orthorhombic ZnGeN2 (Pna21), substitutional beryllium impurity at the zinc site, 1 of 8 replaced
functional: PET-OMat-S (machine-learned potential)
substitutional energy: -1.26 eV

InAlN2 (Cm), B substituting for Al (site 2 of 3), 1 in 8
functional: r²SCAN
substitutional energy: 1.82 eV

enargite-type Cu3SbS4, substitutional lead impurity at the copper site (site 1 of 2), 1 of 12 replaced
functional: r²SCAN
substitutional energy: 0.44 eV

YNi3Zn2 (Cmmm), substitutional lanthanum impurity at the yttrium site, 1 of 6 replaced
functional: PET-OMAD-S (machine-learned potential)
substitutional energy: 0.60 eV

Ti2Pt3Cu3 (R32), substitutional palladium impurity at the platinum site, 1 of 12 replaced
functional: r²SCAN
substitutional energy: 0.54 eV

PbSnS2 (R-3m), substitutional indium impurity at the tin site, 1 of 7 replaced
functional: HSE06
remark: doubtful: it includes the strain energy of another functional's geometry
substitutional energy: 0.24 eV

MgHg2Zn2Te5 (R3m), substitutional antimony impurity at the mercury site (site 1 of 2), 1 of 8 replaced
functional: r²SCAN
substitutional energy: 1.91 eV

Sn2Si3C2Ge3 (I-4m2), In substituting for Si (next to 4 C), 1 in 15
functional: r²SCAN
substitutional energy: -1.22 eV